hydrogenated amorphous silicon carbide (SiC:H) with 42% H (modelled as Si40C44H60), reaction Si-Si + H2 → Si-H + H-Si of one molecule with one Si-Si bond, at one 2.4 Å bond picked as typical, with the attacked Si bonded to 3 C and 1 Si, and the leaving Si to 1 H, 1 C and 2 Si at angles of 106°, 107° and 115° to the bond; transition-state theory on r2SCAN+rVV10 (remark: not checked against measurements; the glass is a bond-switching model; other bonds change too; the highest of 2 saddles; a higher saddle may lie on the way; no tunnelling or back reaction); log10 of the prefactor in s⁻¹ (including the zero-point term, 25 °C): 10.6; log10 of the rate constant in s⁻¹ (once the molecule is beside the bond, 400 °C): -8.6; log10 of the rate per bond in s⁻¹ (in equilibrium with the gas at 1 bar, 400 °C): -12.1; log10 of the prefactor in s⁻¹ (including the zero-point term, 400 °C): 10.4; log10 of the rate constant in s⁻¹ (once the molecule is beside the bond, 900 °C): -0.7; log10 of the rate per bond in s⁻¹ (in equilibrium with the gas at 1 bar, 900 °C): -4.2